Calculations on interstitial Os in diamond cubic Si (Fd-3m) (charge -1, spin 1/2, about D2d symmetry, nucleus: Si with 4 Si at 2.35 to 2.38 Å and 1 Os at 2.70 Å, 2.7 Å from the atom with the most spin, mean of 4 alike) with PBEsol on HSE06 geometries yield a ∫(ρ↑ − ρ↓) dV over the atom's Voronoi cell of 0.017 electrons.

Calculations on a carbon–silicon divacancy in 4H-silicon carbide (P6_3mc) (4H polytype, charge -3, spin 1/2, on the hexagonal site of C and the quasi-cubic site of Si, about Cs symmetry, nucleus: Si with 3 C at 1.87 to 1.90 Å, with the most spin) with PBEsol on HSE06 geometries yield a ∫(ρ↑ − ρ↓) dV over the atom's Voronoi cell of 0.325 electrons.

With hybrid DFT (HSE06), we obtain for a titanium atom occupying a hafnium lattice site neighboring an oxygen vacancy in monoclinic hafnium oxide (P2_1/c) (charge +1, spin 1/2, on the O site with 3 Hf at a mean 2.08 Å, about C1 symmetry, nucleus: Hf with 6 O at 2.00 to 2.21 Å, 3.56 Å from the atom with the most spin) a ∫(ρ↑ − ρ↓) dV over the atom's Voronoi cell of 0.016 electrons and a Nd↑ − Nd↓ in the atom's PAW sphere of 0.010 electrons.

Calculations on a hafnium atom occupying a silicon lattice site neighboring an oxygen vacancy in α-quartz silica (charge -1, spin 1/2, about C1 symmetry, nucleus: Hf with 3 O at 1.96 to 1.97 Å and 1 Si at 2.62 Å, part of the defect and with the most spin) with DD-PBE0 on HSE06 geometries (remark: a lower, rearranged state exists) yield a ∫(ρ↑ − ρ↓) dV over the atom's Voronoi cell of 0.558 electrons.